crystal; case; functional; remark; result
gas-phase reaction CoCl2(C2H4) → CoCl2 + C2H4; -; ωB97M(2)//PBE0-D3(BJ); this method missed its lab check; BDE at 298 K 51.8 kJ/mol
gas-phase reaction BBr3(SMe2) → BBr3 + Me2S; -; ωB97M-V//PBE0-D3(BJ); this method missed its lab check; "BDE at 298 K 80.4 kJ/mol; reaction Gibbs energy, ΔrG, at T = 298 K and p = 1 bar 31 kJ/mol; reaction Gibbs energy, ΔrG, at T = 500 K and p = 1 bar -4 kJ/mol; reaction Gibbs energy, ΔrG, at T = 700 K and p = 1 bar -37 kJ/mol"
gas-phase reaction AlF2Cl → AlFCl + F; -; PBE0-D3(BJ); not checked against measurements; "BDE at 298 K 615.3 kJ/mol; ΔS of reaction at T = 298 K and p = 1 bar 143 J/(mol K)"
gas-phase reaction Li(dmap) → Li + dmap; dmap: 1-dimethylamino-2-propoxo; CCSD(T)//PBE0-D3(BJ); not checked against measurements; BDE at 298 K 431.4 kJ/mol
the gas-phase reaction AlMe2(NH2) → AlMe(NH2) + Me; -; ωB97M-V//PBE0-D3(BJ); not checked against measurements; "BDE at 298 K 362.4 kJ/mol; reaction Gibbs energy, ΔrG, at T = 298 K and p = 1 bar 315 kJ/mol; reaction Gibbs energy, ΔrG, at T = 500 K and p = 1 bar 281 kJ/mol; reaction Gibbs energy, ΔrG, at T = 700 K and p = 1 bar 248 kJ/mol"
the gas-phase reaction GaH3(NHMe2) → GaH3 + HNMe2; -; r2SCAN-D4//PBE0-D3(BJ); this method missed its lab check; BDE at 298 K 109.3 kJ/mol
the gas-phase reaction Pd(allyl)2 → Pd(allyl) + allyl; -; ωB97M(2)//PBE0-D3(BJ); not checked against measurements; BDE at 298 K 321.7 kJ/mol
gas-phase reaction Zr(OMe)4(NH3) → Zr(OMe)4 + NH3; -; CCSD(T)//PBE0-D3(BJ); not checked against measurements; BDE at 298 K 53.6 kJ/mol
gas-phase reaction YCp2(OEt) → YCp2 + OEt; -; PBE0-D3(BJ); not checked against measurements; "BDE at 298 K 456.8 kJ/mol; ΔS of reaction at T = 298 K and p = 1 bar 182 J/(mol K)"
the gas-phase reaction Ru(EtCp)Et(CO)2 → Ru(EtCp)Et(CO) + CO; -; PBE0-D3(BJ); this method missed its lab check; "BDE at 298 K 159.1 kJ/mol; ΔS of reaction at T = 298 K and p = 1 bar 149 J/(mol K)"
gas-phase reaction BMe2(OtBu) → BMe(OtBu) + Me; -; ωB97M(2)//PBE0-D3(BJ); not checked against measurements; BDE at 298 K 420.7 kJ/mol
gas-phase reaction BMe(NH2)2 → BMe(NH2) + NH2; -; ωB97M-V//PBE0-D3(BJ); not checked against measurements; "BDE at 298 K 539.7 kJ/mol; reaction Gibbs energy, ΔrG, at T = 298 K and p = 1 bar 489 kJ/mol; reaction Gibbs energy, ΔrG, at T = 500 K and p = 1 bar 454 kJ/mol; reaction Gibbs energy, ΔrG, at T = 700 K and p = 1 bar 420 kJ/mol"
the gas-phase reaction HfF3(OH) → HfF2(OH) + F; -; r2SCAN-D4//PBE0-D3(BJ); not checked against measurements; BDE at 298 K 662.0 kJ/mol
gas-phase reaction Ir(Me-amd)(chd) → Ir(chd) + Me-amd; Me-amd: N,N'-dimethylacetamidinato, chd: 1,3-cyclohexadiene; CCSD(T)//PBE0-D3(BJ); "not checked against measurements; the program warned about an electronic state"; BDE at 298 K 497.0 kJ/mol
gas-phase reaction GaEt3(PH3) → GaEt3 + PH3; -; ωB97M-V//PBE0-D3(BJ); this method missed its lab check; "BDE at 298 K 31.8 kJ/mol; reaction Gibbs energy, ΔrG, at T = 298 K and p = 1 bar -8 kJ/mol; reaction Gibbs energy, ΔrG, at T = 500 K and p = 1 bar -37 kJ/mol; reaction Gibbs energy, ΔrG, at T = 700 K and p = 1 bar -64 kJ/mol"
the gas-phase reaction Ge2H6 → GeH2(GeH3) + H; -; ωB97M(2)//PBE0-D3(BJ); -; BDE at 298 K 346.9 kJ/mol
gas-phase reaction ZnEt2(CO) → ZnEt2 + CO; -; r2SCAN-D4//PBE0-D3(BJ); "not checked against measurements; a ligand is only loosely held"; BDE at 298 K 5.6 kJ/mol
gas-phase reaction GaH2F → GaHF + H; -; CCSD(T)//PBE0-D3(BJ); not checked against measurements; BDE at 298 K 335.6 kJ/mol
gas-phase reaction GeMe3(NEtMe) → GeMe3 + NEtMe; -; r2SCAN-D4//PBE0-D3(BJ); not checked against measurements; BDE at 298 K 282.7 kJ/mol
gas-phase reaction GeCl3(NC4H8) → GeCl3 + NC4H8; NC4H8: pyrrolidino; ωB97M-V//PBE0-D3(BJ); not checked against measurements; "BDE at 298 K 293.3 kJ/mol; reaction Gibbs energy, ΔrG, at T = 298 K and p = 1 bar 237 kJ/mol; reaction Gibbs energy, ΔrG, at T = 500 K and p = 1 bar 196 kJ/mol; reaction Gibbs energy, ΔrG, at T = 700 K and p = 1 bar 155 kJ/mol"
gas-phase reaction BF3(py) → BF3 + pyridine; py: pyridine; CCSD(T)//PBE0-D3(BJ); -; BDE at 298 K 98.1 kJ/mol
gas-phase reaction Ti(NMe2)3(StBu) → Ti(NMe2)3 + StBu; -; ωB97M(2)//PBE0-D3(BJ); not checked against measurements; BDE at 298 K 347.7 kJ/mol
gas-phase reaction Hf(CF3)(NMe2)3 → Hf(CF3)(NMe2)2 + NMe2; -; CCSD(T)//PBE0-D3(BJ); "not checked against measurements; a species has a lower, rearranged form"; BDE at 298 K 425.8 kJ/mol
gas-phase reaction Ti(OMe)3(OtBu) → Ti(OMe)2(OtBu) + OMe; -; ωB97M(2)//PBE0-D3(BJ); not checked against measurements; BDE at 298 K 392.9 kJ/mol